First-principles data

[r2SCAN] Mg3MoO6 (space group #146): relative volume change on filling with lithium = 3.9 %, V_avg for Li intercalation = 1.46 V, mean lithium binding energy at interstitial sites = 1.46 eV, inserted Li per f.u. = 1, ΔE vs. competing phases (Li-filled host) = 126 meV/atom
[r2SCAN+U] NiTi(PO4)2 (space group #14): relative volume change on filling with lithium = 1.9 %, V_avg for Li intercalation = 2.76 V, ΔE vs. competing phases (Li-filled host) = 54 meV/atom, inserted Li per f.u. = 0.5, mean lithium binding energy at interstitial sites = 2.76 eV
[r2SCAN+U] FeVO4 (space group Cmcm): relative volume change on filling with lithium = 7.7 %, V_avg for Li intercalation = 3.03 V, ΔE vs. competing phases (Li-filled host) = 12 meV/atom, inserted Li per f.u. = 1, mean lithium binding energy at interstitial sites = 3.03 eV
[r2SCAN+U] NiTc2O8 (space group #198): relative volume change on filling with lithium = -0.3 %, V_avg for Li intercalation = 2.01 V, ΔE vs. competing phases (Li-filled host) = 43 meV/atom, inserted Li per f.u. = 0.25, mean lithium binding energy at interstitial sites = 2.01 eV
[r2SCAN+U] La4NiO8 (space group #65): relative volume change on filling with lithium = 1.3 %, V_avg for Li intercalation = 4.37 V, ΔE vs. competing phases (Li-filled host) = -37 meV/atom, mean lithium binding energy at interstitial sites = 4.37 eV